{"compound": "4H-SiC", "system": "(101̄0) surface plane, H-terminated 8.0 Å slab", "method": "PET-OMat-S (machine-learned potential)", "surface energy γ relative to the bulk crystal and gas-phase H₂ [J/m^2]": -0.170}
{"compound": "In₂GeSiO₇", "space_group": "#8", "method": "WC", "calculated width of the largest electronic gap close to E_F [eV]": 2.335, "calculated energy separation between the highest filled and lowest empty states [eV]": 2.335}
{"compound": "BiSbTe3", "space_group": "R3m", "system": "sheet, 2 layers", "method": "r²SCAN+D3(BJ)", "calculated smallest direct gap [eV]": 0.725}
{"compound": "ordered Ge₀.₅Si₀.₅P", "space_group": "#8", "system": "(010) surface plane, slab thickness = 3.5 Å", "method": "DFT (LDA)", "electron affinity [eV]": 4.57}